Nb₆KTe₈ (space group P3̄, no. 147) by r²SCAN+rVV10 → bulk modulus B0 72 GPa